DFT results

| formula | system | method | remark | result |
|---|---|---|---|---|
| a-SiO₂ with an OH site density of 4.1 sites/nm² | reaction O-H* + Ru(cymene)(chd) → O-Ru(cymene)(chd·H)* (Ru(cymene)(chd) = (1,3-cyclohexadiene)(p-cymene)ruthenium) at a full inhibitor layer of (dimethylamino)trimethylsilane (bound by SiMe3(NMe2) + H* → SiC3H9* + C2H7N; 2.8 per nm²), less one molecule per cell,, 1.45 nm² supercell, gas pressure 10 Pa | transition-state theory on rev-vdW-DF2//r2SCAN+rVV10 | not checked against measurements; an unconfirmed saddle; one patch of a glass that a learned potential made; the slab has a lower form; with estimated vibrations | Arrhenius activation energy of the surface reaction starting from the adsorbed state at 250 °C 1.35 eV; base-10 logarithm of the unimolecular rate constant from the adsorbed state in s⁻¹ at 250 °C -1.1; decadic logarithm of the reverse reaction rate constant, k in s⁻¹, at 250 °C 9.8; log10 of the forward rate per site in s⁻¹ at 250 °C, ignoring the reverse reaction -9.4 |
| bare W(110) | reaction Hf(OtBu)4 → C16H35HfO4* + H* (by C-H scission; Hf(OtBu)4 = tetrakis(tert-butoxo)hafnium) at a full inhibitor layer of acetylacetone (enol) (bound by Hacac → C5H7O2* + ½ H2; 2.7 per nm²), 1.48 nm² cell, gas at 10 Pa | transition-state theory on optB88-vdW//r2SCAN+rVV10 | not checked against measurements; with estimated vibrations | Arrhenius activation energy of the surface reaction starting from the adsorbed state at 250 °C 2.56 eV; base-10 logarithm of the unimolecular rate constant from the adsorbed state in s⁻¹ at 250 °C -14.9; decadic logarithm of the reverse reaction rate constant, k in s⁻¹, at 250 °C 12.3; base-10 logarithm of the reactive sticking coefficient, 250 °C -26.0 |
| a-Si₃N₄ slab terminated by NH₂ (4.3 nm⁻²) and NH (4.3 nm⁻²) | reaction N-H* + Ru(tmm)(CO)3 → N-Ru(CO)3(tmm·H)* (Ru(tmm)(CO)3 = tricarbonyl(trimethylenemethane)ruthenium) at a full inhibitor layer of butylamine (bound by BuNH2 → C4H11N*; 1.7 per nm²), 1.16 nm² supercell, gas pressure 10 Pa | transition-state theory on optB88-vdW//r2SCAN+rVV10 | not checked against measurements; a higher saddle may lie on the way; an unconfirmed saddle; its edge-sharing tetrahedra may be unusually reactive; one patch of a glass that a learned potential made; the slab has a lower form; with estimated vibrations | Arrhenius activation energy of the surface reaction starting from the adsorbed state at 250 °C 1.21 eV; base-10 logarithm of the unimolecular rate constant from the adsorbed state in s⁻¹ at 250 °C 0.6; log10 of the forward rate per site in s⁻¹ at 250 °C, ignoring the reverse reaction -4.4 |
| bare Cu(111) | reaction [CH3S]* + Ru(tmm)(CO)3 → [CH3S]Ru(tmm)(CO)2* + CO (Ru(tmm)(CO)3 = tricarbonyl(trimethylenemethane)ruthenium) at a full inhibitor layer of methanethiol (bound by MeSH → CH3S* + ½ H2; 6.1 per nm²), less one molecule per cell,, 1.48 nm² cell, gas at 10 Pa | transition-state theory on optB88-vdW//r2SCAN+rVV10 | not checked against measurements; an unconfirmed saddle; with estimated vibrations | Arrhenius activation energy of the surface reaction starting from the adsorbed state at 250 °C 1.74 eV; base-10 logarithm of the unimolecular rate constant from the adsorbed state in s⁻¹ at 250 °C -3.8; decadic logarithm of the reverse reaction rate constant, k in s⁻¹, at 250 °C 3.8; base-10 logarithm of the reactive sticking coefficient, 250 °C -13.5 |
| a-Al₂O₃ with an OH site density of 7.2 sites/nm² | reaction C6H4N3* + H2 → benzotriazole + H* at a full inhibitor layer of benzotriazole (bound by benzotriazole + OH* → C6H4N3* + H2O; 3.6 per nm²), 1.11 nm² supercell, gas pressure 10 Pa | transition-state theory on r2SCAN+rVV10 | this method missed its lab check on layers' densities and losses; includes a surface proton's move; one patch of a glass that a learned potential made; other bonds change too; the slab has a lower form | Arrhenius activation energy of the surface reaction starting from the adsorbed state at 250 °C 1.54 eV; log10 of the forward prefactor in s⁻¹ at 250 °C, with the adsorbed state as the initial state 10.8; base-10 logarithm of the unimolecular rate constant from the adsorbed state in s⁻¹ at 250 °C -4.0 |
| bare (100) face of TiN | reaction [C4H7O]* + Hf(NMe2)4 → NMe2* + [C4H7O]Hf(NMe2)3* (Hf(NMe2)4 = tetrakis(dimethylamido)hafnium) at a full inhibitor layer of butanal (bound by butanal → C4H7O* + ½ H2; 5.6 per nm²), 1.78 nm² supercell, gas pressure 10 Pa | transition-state theory on optB88-vdW//r2SCAN+rVV10 | not checked against measurements; from a constrained structure, not a true saddle; with estimated vibrations | Arrhenius activation energy of the surface reaction starting from the adsorbed state at 250 °C 3.74 eV; base-10 logarithm of the unimolecular rate constant from the adsorbed state in s⁻¹ at 250 °C -28.2; base-10 logarithm of the reactive sticking coefficient, 250 °C -39.2 |
| Ru(0001) with a (2×2) overlayer of 0.25 ML O in hcp hollow sites | reaction RuO4 → RuO3* + O*, 1.01 nm² supercell, gas pressure 10 Pa | transition-state theory on rev-vdW-DF2//r2SCAN+rVV10 | this method missed its lab check on sticking probabilities; a lower, reacted state exists; its electronic state is in doubt | Arrhenius activation energy of the surface reaction starting from the adsorbed state at 250 °C 0.30 eV; base-10 logarithm of the unimolecular rate constant from the adsorbed state in s⁻¹ at 250 °C 10.1; decadic logarithm of the reverse reaction rate constant, k in s⁻¹, at 250 °C 11.5; log10 of the forward rate per site in s⁻¹ at 250 °C, ignoring the reverse reaction 4.3 |
| a-HfO₂ with an OH site density of 6.7 sites/nm² | reaction O-H* + RuCp2 → O-Ru(C5H5)* + CpH (RuCp2 = bis(cyclopentadienyl)ruthenium), 1.19 nm² supercell, gas pressure 10 Pa | transition-state theory on rev-vdW-DF2//r2SCAN+rVV10 | this method missed its lab check on sticking probabilities; one patch of a glass that a learned potential made | Arrhenius activation energy of the surface reaction starting from the adsorbed state at 250 °C 1.96 eV; base-10 logarithm of the unimolecular rate constant from the adsorbed state in s⁻¹ at 250 °C -7.1; decadic logarithm of the reverse reaction rate constant, k in s⁻¹, at 250 °C 6.8; base-10 logarithm of the reactive sticking coefficient, 250 °C -16.1 |
| amorphous WO3 with 4.1 OH per nm² (a model of tungsten's native oxide) | reaction O-H* + HfI4 → O-HfI3* + HI, 1.46 nm² cell, gas at 10 Pa | transition-state theory on optB88-vdW//r2SCAN+rVV10 | r2SCAN+rVV10 missed its lab check on sticking probabilities; one patch of a glass that a learned potential made | Arrhenius activation energy of the surface reaction starting from the adsorbed state at 250 °C 0.48 eV; base-10 logarithm of the unimolecular rate constant from the adsorbed state in s⁻¹ at 250 °C 7.7; decadic logarithm of the reverse reaction rate constant, k in s⁻¹, at 250 °C 5.7; base-10 logarithm of the reactive sticking coefficient, 250 °C 0.0 |
| Co(0001) (clean surface) | reaction Mo(NMe2)4 → C8H23MoN4* + H* (by C-H scission; Mo(NMe2)4 = tetrakis(dimethylamido)molybdenum), 0.84 nm² supercell, gas pressure 10 Pa | transition-state theory on r2SCAN+rVV10 | this method missed its lab check on sticking probabilities; crowded by its periodic images; with estimated vibrations | Arrhenius activation energy of the surface reaction starting from the adsorbed state at 250 °C 0.63 eV; log10 of the forward prefactor in s⁻¹ at 250 °C, with the adsorbed state as the initial state 13.6; base-10 logarithm of the unimolecular rate constant from the adsorbed state in s⁻¹ at 250 °C 7.5; decadic logarithm of the reverse reaction rate constant, k in s⁻¹, at 250 °C 2.5; base-10 logarithm of the reactive sticking coefficient, 250 °C 0.0 |
| hydroxylated ZrO₂(-111) in the monoclinic phase, with 4.5 bridging OH/nm² | reaction [C4H9S]* + Ru(tmm)(CO)3 → [C4H9S]Ru(tmm)(CO)2* + CO (Ru(tmm)(CO)3 = tricarbonyl(trimethylenemethane)ruthenium) at a full inhibitor layer of butanethiol (bound by BuSH + OH* → C4H9S* + H2O; 3.0 per nm²), 1.33 nm² supercell, gas pressure 10 Pa | transition-state theory on HSE06-D3(BJ)//r2SCAN+rVV10 | not checked against measurements; an unconfirmed saddle; with estimated vibrations | Arrhenius activation energy of the surface reaction starting from the adsorbed state at 250 °C 1.85 eV; base-10 logarithm of the unimolecular rate constant from the adsorbed state in s⁻¹ at 250 °C -4.8; decadic logarithm of the reverse reaction rate constant, k in s⁻¹, at 250 °C 5.0; base-10 logarithm of the reactive sticking coefficient, 250 °C -14.8 |
| bare C54-TiSi2(001) | reaction Ru(tmm)(CO)3 → Ru(CO)3* + tmm* (Ru(tmm)(CO)3 = tricarbonyl(trimethylenemethane)ruthenium), 1.57 nm² cell, gas at 10 Pa | transition-state theory on rev-vdW-DF2//r2SCAN+rVV10 | this method missed its lab check on sticking probabilities; from a constrained structure, not a true saddle; the slab has a lower form; with estimated vibrations | Arrhenius activation energy of the surface reaction starting from the adsorbed state at 250 °C 0.36 eV; base-10 logarithm of the unimolecular rate constant from the adsorbed state in s⁻¹ at 250 °C 11.2; decadic logarithm of the reverse reaction rate constant, k in s⁻¹, at 250 °C -0.9; base-10 logarithm of the reactive sticking coefficient, 250 °C 0.0 |
| amorphous InGaZnO4 with 6.9 OH per nm² | reaction [C4H9S]* + Hf(NMe2)4 → NMe2* + [C4H9S]Hf(NMe2)3 (Hf(NMe2)4 = tetrakis(dimethylamido)hafnium) at a full inhibitor layer of butanethiol (bound by BuSH + OH* → C4H9S* + H2O; 5.2 per nm²), 1.16 nm² cell, gas at 10 Pa | transition-state theory on HSE06-D3(BJ)//r2SCAN+rVV10 | not checked against measurements; a higher saddle may lie on the way; from a constrained structure, not a true saddle; one patch of a glass that a learned potential made; the slab has a lower form; with estimated vibrations | Arrhenius activation energy of the surface reaction starting from the adsorbed state at 250 °C 2.58 eV; base-10 logarithm of the unimolecular rate constant from the adsorbed state in s⁻¹ at 250 °C -15.3; decadic logarithm of the reverse reaction rate constant, k in s⁻¹, at 250 °C -1.6; base-10 logarithm of the reactive sticking coefficient, 250 °C -28.4 |
| Mo(110) (clean surface) | reaction SiH2(NEt2)2 → C8H21N2Si* + H* (by C-H scission; SiH2(NEt2)2 = bis(diethylamino)silane) at a full inhibitor layer of butanethiol (bound by BuSH → C4H9S* + ½ H2; 5.9 per nm²), 1.54 nm² supercell, gas pressure 10 Pa | transition-state theory on optB88-vdW//r2SCAN+rVV10 | not checked against measurements; from a constrained structure, not a true saddle; with estimated vibrations | Arrhenius activation energy of the surface reaction starting from the adsorbed state at 250 °C 5.07 eV; base-10 logarithm of the unimolecular rate constant from the adsorbed state in s⁻¹ at 250 °C -37.1; base-10 logarithm of the reactive sticking coefficient, 250 °C -50.2 |